First-principles data

Task: estimate the r2SCAN result for cubic UAlBa2S6 (Fm-3m).
Answer: avg. Bader vol. (Ba) 27.2 Å3, avg. Bader vol. (Al) 4.5 Å3, avg. Bader vol. (U) 17.5 Å3 and avg. Bader vol. (S) 28.1 Å3

Task: estimate the r2SCAN result for tetragonal Ir2CoFe (I-4m2).
Answer: avg. Bader vol. (Fe) 9.4 Å3, avg. Bader vol. (Co) 10.0 Å3 and avg. Bader vol. (Ir) 16.1 Å3